Formula  Space group  System  Theory  Remark  Result
rhombohedral barium titanate  -  substitutional Ca impurity at the Ba site  HSE06  -  closest calcium–oxygen distance, charge state +2 2.40 Å; off-center displacement of Ca (charge state +2) 0.33 Å; closest calcium–oxygen distance, charge state 0 2.44 Å; off-center displacement of Ca (charge state 0) 0.29 Å
C-type scandium oxide  -  substitutional Ca impurity at the Sc site, 8a site, CN = 6 (O), d_avg = 2.12 Å  DD-RSH-CAM  -  closest calcium–oxygen distance, charge state +2 2.25 Å; off-center displacement of Ca (charge state +2) 0.06 Å; closest calcium–oxygen distance, charge state +1 2.25 Å; off-center displacement of Ca (charge state +1) 0.05 Å; closest calcium–oxygen distance, charge state -1 2.29 Å; off-center displacement of Ca (charge state -1) 0.00 Å
PZT 50/50  R3m, rhombohedral  substitutional Ca impurity at the Zr site  r²SCAN  this charge state isn't settled  closest calcium–oxygen distance, charge state +2 2.19 Å; off-center displacement of Ca (charge state +2) 0.09 Å; closest calcium–oxygen distance, charge state -2 2.19 Å; off-center displacement of Ca (charge state -2) 0.08 Å